| compound | system | method | strain energy [meV atom⁻¹] | σ (uniaxial, tension positive) [GPa] |
|---|---|---|---|---|
| alpha-Al₄SiC₄ | +2% uniaxial strain along [0001], other dimensions held | DFT (PBEsol) | 5.129 | 7.192 |